First-principles data

## Ag3AuIn2Ga2Te8 [P-4, #81], temperature: 900, bands: hse06
Boltzmann transport with scattering in proportion to the density of states (r2SCAN's bands fitted to HSE06's, with spin-orbit coupling) results
thermoelectric power of the undoped compound at 900 K, with relaxation time inversely proportional to the density of states: -381 uV/K